Calculated properties

Calculations on trigonal LaNi$_2$Si$_2$Y in P-3m1 with r2SCAN yield a 5d orbital population per La atom (occupied states) of 2.2, a barycentre of the filled part of the La 5d band referenced to the Fermi energy of -2.22 eV, a 4f orbital population per La atom (occupied states) of 0.2, a barycentre of the filled part of the La 4f band referenced to the Fermi energy of -1.49 eV, a 4d orbital population per Y atom (occupied states) of 2.0 and a barycentre of the filled part of the Y 4d band referenced to the Fermi energy of -2.40 eV. With r²SCAN+rVV10, we obtain for orthorhombic ClGaI$_2$Sn in Cmcm a 4s orbital population per Ga atom (occupied states) of 2.0, a mean energy of the filled gallium 4s states measured from the valence band edge of -3.79 eV, a 4p orbital population per Ga atom (occupied states) of 0.9, a 5s orbital population per Sn atom (occupied states) of 2.0, a mean energy of the filled tin 5s states measured from the valence band edge of -5.48 eV and a 5p orbital population per Sn atom (occupied states) of 1.6. With r2SCAN, we obtain for tetragonal NbTa$_2$W in P4/mmm a 5d orbital population per Ta atom (occupied states) of 4.0, a barycentre of the filled part of the Ta 5d band referenced to the Fermi energy of -1.89 eV, a 4d orbital population per Nb atom (occupied states) of 4.3, a barycentre of the filled part of the Nb 4d band referenced to the Fermi energy of -1.68 eV, a 5d orbital population per W atom (occupied states) of 5.0 and a barycentre of the filled part of the W 5d band referenced to the Fermi energy of -2.05 eV. With r2SCAN, we obtain for monoclinic AlFeSc$_4$ in C2/c a 3d orbital population per Sc atom (occupied states) of 1.8, a barycentre of the filled part of the Sc 3d band referenced to the Fermi energy of -1.30 eV, a 3d orbital population per Fe atom (occupied states) of 6.9, a barycentre of the filled part of the Fe 3d band referenced to the Fermi energy of -2.24 eV, a 3p orbital population per Al atom (occupied states) of 2.9 and a barycentre of the filled part of the Al 3p band referenced to the Fermi energy of -1.78 eV.